{"formula": "C", "sg": "#227", "case": "Ga(C), charge +1, spin 1, about C3v symmetry, nucleus: C with 4 C at 1.49 to 1.56 Å, 1.49 Å from the atom with the most spin, mean of 3 alike", "xc": "PBEsol on HSE06 geometries", "remark": "probably depends on the cell's size", "isotropic ¹³C hyperfine coupling a [MHz]": -2.87, "axial ¹³C hyperfine coupling b (A∥ = a + 2b) [MHz]": 0.99, "net spin on the atom (in its Voronoi cell) [electrons]": 0.013}
{"formula": "4H-SiC", "case": "Pt(Si), 4H polytype, charge 0, spin 1, on the hexagonal site of Si, about Cs symmetry, nucleus: C with 4 Si at 1.88 to 1.89 Å, 4.76 Å from the atom with the most spin", "xc": "DD-PBE0 on HSE06 geometries", "remark": "the ground state is unsure", "isotropic ¹³C hyperfine coupling a [MHz]": 7.96, "axial ¹³C hyperfine coupling b (A∥ = a + 2b) [MHz]": 1.30, "net spin on the atom (in its Voronoi cell) [electrons]": 0.025}